First-principles data

MoOCl3(ads) → MoOCl2(ads) + Cl(ads) on Mo(110) at a B precoverage of 23.2 nm⁻², 1.12 nm² cell / harmonic transition-state theory on RPBE//rev-vdW-DF2 (remark: may be too fast, as any rise to the separated fragments isn't counted) / log10 of the forward rate constant in s⁻¹ (200 °C): 10.3 / log10 of the forward rate constant in s⁻¹ (300 °C): 10.7 / log10 of the forward rate constant in s⁻¹ (400 °C): 11.0 / log10 of the reaction probability per collision from the gas (300 °C): 0.0
gaseous Sc(OH)(OEt)2⁻, doublet, anion of: diethoxo(hydroxo)scandium / ωB97X-D3(BJ) / Hirshfeld charge on the Sc atom: 0.15 e / Hirshfeld charge on the hydroxo ligand: -0.36 e / Hirshfeld charge on each ethoxo ligand: -0.39 e / Hirshfeld spin population on the Sc atom: 0.93 / Hirshfeld spin population on the hydroxo ligand: 0.02 / Hirshfeld spin population on each ethoxo ligand: 0.03